DFT-r2SCAN predicts that iron nickel selenide (FeNiSe4) (P2_1/c, no. 14) has a DOS within ~0.4 eV of E_F of 0.280 states/eV per atom, a spin polarization ratio near the Fermi energy of -9.82 % and a maximum local spin moment of 0.968 Bohr magnetons. DFT-r2SCAN predicts that intermetallic WPt2 (C2/m, no. 12) has a DOS within ~0.4 eV of E_F of 0.495 states/eV per atom. SOGGA11 predicts that Hf2Ge (I4/mcm) has a DOS within ~0.4 eV of E_F of 0.431 states/eV per atom. r2SCAN+D3(BJ) predicts that a neutral interstitial hydrogen atom (H(i)) in intermetallic LaIrCu (C2/m, no. 12) (36-atom simulation cell) has a DOS within ~0.4 eV of E_F of 0.483 states/eV per atom. AM05 predicts that a scandium atom occupying a tin lattice site (ScSn) in intermetallic Cu3Sn (P6_3/mmc, no. 194) (1/6 substitution) has a DOS within ~0.4 eV of E_F of 0.309 states/eV per atom. DFT-r2SCAN predicts that V substituting for Ta in TaB (Cmcm) (1 in 14) has a DOS within ~0.4 eV of E_F of 0.212 states/eV per atom. DFT-r2SCAN predicts that a hydrogen atom occupying an oxygen lattice site (HO) (site 1 of 2) in six-layer hexagonal barium ruthenium trioxide (1/18 substitution) has a DOS within ~0.4 eV of E_F of 0.618 states/eV per atom. HSEsol+SOC predicts that a titanium atom occupying a tantalum lattice site (Ti(Ta)) (site 1 of 2) in V2Ta3CN4 (P-6m2, no. 187) (1/12 substitution) has a DOS within ~0.4 eV of E_F of 0.344 states/eV per atom. MS1 gives Ni2Rh2AsP (P4mm, no. 99) a DOS within ~0.4 eV of E_F of 0.199 states/eV per atom. DFT (LDA) gives Sc8RuCu2 (P-1) a DOS within ~0.4 eV of E_F of 0.888 states/eV per atom. vdW-DF gives an aluminum atom occupying a zinc lattice site (AlZn) in intermetallic LaIrZn (P31m, no. 157) (1/9 substitution) a DOS within ~0.4 eV of E_F of 0.512 states/eV per atom. r2SCAN+rVV10 predicts that a lead atom occupying an indium lattice site (PbIn) in indium cobalt fluoride (InCoF6) (R-3, no. 148) (1/4 substitution) (remark: doubtful: the run may have ended in a false, metastable or unconverged electronic or spin state) has a DOS within ~0.4 eV of E_F of 0.228 states/eV per atom and a spin polarization ratio near the Fermi energy of -100 %. DFT-HSE06 gives intermetallic Pt3Ag4 (R3, no. 146) a DOS within ~0.4 eV of E_F of 0.412 states/eV per atom. DFT-r2SCAN gives the neutral antimony vacancy (VSb) (next to 10 Ti) in titanium gold antimonide (Ti10AuSb5) (C2, no. 5) (32-atom simulation cell) a DOS within ~0.4 eV of E_F of 0.935 states/eV per atom. DFT-r2SCAN gives barium palladium phosphide (Ba8Pd3P) (R-3m, no. 166) a DOS within ~0.4 eV of E_F of 0.745 states/eV per atom. DFT-r2SCAN gives FeRhNi2 (P4/mmm) a DOS within ~0.4 eV of E_F of 0.607 states/eV per atom, a spin polarization ratio near the Fermi energy of -32.57 %, an arithmetic mean of the Voigt and Reuss shear moduli of 103.9 GPa, a Young's modulus E in the Hill approximation of 269.0 GPa, an elastic stiffness coefficient c11 of 295.1 GPa and an elastic stiffness coefficient c12 of 197.4 GPa.